Calculated properties

Sr2CaLaSe4 (P2/m) by r2SCAN+rVV10 -> single-crystal elastic constant C46 16.8 GPa
SrAg11Zn (C2/m) by r²SCAN -> single-crystal elastic constant C46 0.2 GPa
TaNbMnB4 (Imm2) by r²SCAN -> single-crystal elastic constant C11 587 GPa, single-crystal elastic constant C12 143 GPa, single-crystal elastic constant C13 130 GPa, single-crystal elastic constant C22 452 GPa, single-crystal elastic constant C23 154 GPa, single-crystal elastic constant C33 502 GPa
CaGa2SiN4 (I-42m) by r²SCAN -> single-crystal elastic constant C11 325 GPa, single-crystal elastic constant C12 114 GPa, single-crystal elastic constant C13 145 GPa, single-crystal elastic constant C33 143 GPa, single-crystal elastic constant C44 133 GPa, single-crystal elastic constant C66 82.3 GPa